DFT results

Task: estimate the DFT (r2SCAN) result for Zr2TiZn3 [R-3m].
Answer: volume 17.5 Å³/atom

Task: estimate the r²SCAN+rVV10 result for LiRaF3 [Pm-3m, #221] (remark: without LO-TO splitting).
Answer: top optical phonon 349 cm-1

Task: estimate the phonons alone in PBEsol, at 300 K result for YNiPO [P4/nmm].
Answer: mean free path of electrons at 300 K 5.5 nm

Task: estimate the DFT (r2SCAN) result for CsKHfCl6 [P2_1/m, #11].
Answer: highest vibration at Γ, without the longitudinal shift 335 cm⁻¹, strongest Raman line between 120 and 400 cm⁻¹ 335 cm⁻¹, scattering efficiency of the strongest Raman line between 120 and 400 cm⁻¹ 96.0 10⁻⁹ per cm and steradian, scattering efficiency of all the Raman lines between 120 and 400 cm⁻¹, longitudinal ones aside 304.7 10⁻⁹ per cm and steradian and share of the strongest Raman line between 120 and 400 cm⁻¹ in the spectrum's area 29 %

Task: estimate the DFT (r2SCAN) result for NbRhSi [Pnma, #62].
Answer: theoretical band gap 0.00 eV

Q: What does DFT (r2SCAN) give for zirconium trifluoride (ZrF3) [P4/n, #85]?
A: The density is 5.01 g/cm³, the energy above competing phases is 98 meV/atom and the cohesive energy is 5.78 eV/atom.
Experiment gives ZrF3 (phase not stated) a density of 4.26 g/cm³.

Q: What does DFT (r2SCAN) give for LiGeCl3 [P6_3, #173]?
A: The highest vibration at Γ, without the longitudinal shift is 351 cm⁻¹, the strongest Raman line between 120 and 400 cm⁻¹ is 135 cm⁻¹, the scattering efficiency of the strongest Raman line between 120 and 400 cm⁻¹ is 415.7 10⁻⁹ per cm and steradian, the scattering efficiency of all the Raman lines between 120 and 400 cm⁻¹, longitudinal ones aside is 1198.7 10⁻⁹ per cm and steradian and the share of the strongest Raman line between 120 and 400 cm⁻¹ in the spectrum's area is 21 %.

Q: What does DFT (r2SCAN) give for NaYCu2As2 [P-3m1, #164]?
A: The energy of formation is -0.78 eV/atom.

Q: What does r²SCAN+rVV10 give for KInGeTe4 [I222, #23]?
A: The volume is 36.7 Å³/atom.

Task: estimate the r²SCAN+rVV10 result for gallium oxyhydroxide (GaO(OH)) [R3m, #160].
Answer: depth of the polar well 10.5 meV per atom and barrier to reversing the polarisation 10.5 meV per atom

Task: estimate the DFT (r2SCAN) result for Cs2SiAs2 [Ibam, #72].
Answer: electronic permittivity 5.60

Task: estimate the r²SCAN, averaged at 300 K result for Ge2SiSe4 [Pc, #7].
Answer: mean hole mass 0.43 mₑ